Compound & Space group & Functional & Volume per atom [Å³/atom] \\
\hline
intermetallic SrMg$_5$Pd$_2$ & Immm & DFT-r2SCAN & 23 \\